Calculated properties

Within a mean-field microkinetic model on rev-vdW-DF2 (worse than guessing on published processes), thermal ALD of TiN on N/Ti-terminated TiN(100) from Ti(CH3)2Cp2, then (CH3)3CNH2 (doses: 10 Pa for 2 s then 100 Pa for 10 s, with 5 s purges) (remark: this model missed its lab check; the model lacks some of a nitride's states, so a lack of growth may be false; the model has no sink for the precursor's carbon, so any that stays limits growth; no growth of TiN; that may be false, as this functional puts deposition too far uphill) is found to have a net N gain per ALD cycle at a substrate temperature of 100 °C of 0.00 atoms/nm² and a net Ti gain per ALD cycle at a substrate temperature of 100 °C of 0.00 atoms/nm².